Computed values

[mBEEF] Ta3Pt in Pm-3n (remark: doubtful: the average over energy may be far from the value at the Fermi level itself, and can even change the other way): mean density of states in a window of roughly ±0.4 eV centred on E_F = 0.946 states/eV per atom